rhombohedral MoTaCSi in R3m was studied in PBEsol, where its density of states within about 0.2 eV of the Fermi energy equals 0.765 states/eV per atom and its average electron speed at the Fermi level equals 3.919 10⁵ m/s. Within RPBE, orthorhombic FeCoPt in Imm2 (+2% uniaxial strain along [010]) is found to have a density of states within about 0.2 eV of the Fermi energy of 1.069 states/eV per atom, an average electron speed at the Fermi level of 2.873 10⁵ m/s, an electron spin polarization in an energy window around EF of -68.84 % and a largest local spin magnetic moment μ_spin of 2.793 μ_B. Within PBE, AlBiFe2O6 in R3 is found to have an average volume per atom of 11 Å3/atom. cubic ZrW2 in Fd-3m was studied in r²SCAN, where its min. optical phonon freq. at Γ (imag. as negative) equals 141.1 1/cm. trigonal Ga2TeSe in P-3m1 (-3.6% uniaxial strain along [0001]) was studied in optB88-vdW, where its energy difference ΔE with respect to the unstrained lattice equals 4.114 meV atom⁻¹ and its longitudinal stress in uniaxial tension (+) or compression (−) equals -1.340 GPa. trigonal Ge3C in P3m1 was studied in GFN1-xTB (tight binding) (remark: without LO-TO splitting), where its highest optical phonon frequency at Γ equals 499 1/cm. orthorhombic HfTi3Si4 in Pmmm was studied in PBEsol, where its a-axis length equals 3.666 angstrom, its b-axis length equals 4.266 angstrom, its lattice parameter c equals 7.606 angstrom, its mass density equals 6.065 g/cm^3, its mean NN distance equals 2.622 angstrom and its distance from silicon to the closest atom in its first coordination shell equals 2.593 angstrom. Within LDA, monoclinic CdNSe3 in C2/m is found to have an average volume per atom of 21 Å3/atom. Within PBE, BaNaP6 in Cm (+1.12% shear strain between [001] and [010]) is found to have a density of states within about 0.2 eV of the Fermi energy of 0.188 states/eV per atom, an energy difference ΔE with respect to the unstrained lattice of 0.097 meV atom⁻¹ and a shearing stress of 0.115 GPa. SnGe2SiO8 in Immm (+1.5% uniaxial strain along [001]) was studied in PBEsol, where its maximum distance from Si to its first-shell neighbors equals 2.002 angstrom and its average transverse strain equals -0.133 %. Within r²SCAN, L12 Ag3Au (remark: doubtful: it includes the strain energy of another functional's geometry) is found to have a heat of formation of -0.1 eV/atom. trigonal Al6P2As3Sb in P3m1 was studied in LDA, where its density of states within about 0.4 eV of the Fermi energy equals 0.311 states/eV per atom.